Simulation summary

We ran HISS on Nb4TiMo3 (No. 123) and found that its calculated VBM–CBM gap is 0.00 eV.
We ran r²SCANh on GaAl2BN4 (I-42m) (-1% biaxial strain in the (001) plane) and found that its calculated direct gap Eg,dir is 4.428 eV.
We ran vdW-DF on Mo2Ni (No. 140) and found that its ΔHf is 0.08 eV atom⁻¹.
When SrScInO4 (No. 36) is calculated with r2SCAN, the orientationally averaged electronic relative permittivity εr,∞ is 4.181 and the zero-frequency electronic refractive index (directional average) is 2.045.